When ordered In0.25Ga0.75Sb (space group Amm2) is calculated with PET-OMat-S (machine-learned potential) (remark: without LO-TO splitting), the highest Γ-point phonon frequency is 200 cm^-1.
When hexagonal lanthanum oxysulfide ((10-10) biaxial strain, ε = -1.2%) is calculated with PBEsol (remark: without LO-TO splitting), the highest Γ-point phonon frequency is 412 cm^-1.
We ran PBEsol on InGaAlP3 (space group Imm2) (+3% biaxial strain in the (001) plane, other dimensions held) (remark: without LO-TO splitting) and found that its highest Γ-point phonon frequency is 396 cm^-1.
When In3AlN3Sb (space group Pmm2) is calculated with PET-OMAD-S (machine-learned potential) (remark: without LO-TO splitting), the highest Γ-point phonon frequency is 573 cm^-1.
Experimentally, YNbO4 (M fergusonite (monoclinic), C2/c) has a highest zone-centre phonon of 815 cm⁻¹ (powder, Raman-active modes only, Raman spectroscopy). We ran PBEsol on YNbO4 (yttrium niobate) (space group P-4m2) (remark: without LO-TO splitting) and found that its highest Γ-point phonon frequency is 648 cm^-1.
We ran SevenNet-0 (machine-learned potential) on KCuIn (space group F-43m) (remark: without LO-TO splitting) and found that its highest Γ-point phonon frequency is 137 cm^-1.
We ran PBEsol on Ga3P2As (space group Imm2) (remark: without LO-TO splitting) and found that its highest Γ-point phonon frequency is 370 cm^-1.
We ran PBE on Ga2AlAs3 (space group I-4m2) (remark: without LO-TO splitting) and found that its highest Γ-point phonon frequency is 363 cm^-1.
When SnPbSe2 (space group R-3m) (-1.2% biaxial strain in the (10-10) plane) is calculated with PBE (remark: without LO-TO splitting), the highest Γ-point phonon frequency is 139 cm^-1.
When InCuSc2O4 (space group P-6m2) is calculated with PBE (remark: without LO-TO splitting), the highest Γ-point phonon frequency is 683 cm^-1.
We ran PET-OMat-S (machine-learned potential) on ordered Ta0.4Nb0.6N (space group R-3m) (remark: without LO-TO splitting) and found that its highest Γ-point phonon frequency is 528 cm^-1.
When Si3CSn2 (space group P3m1) is calculated with LDA (remark: without LO-TO splitting), the highest Γ-point phonon frequency is 722 cm^-1.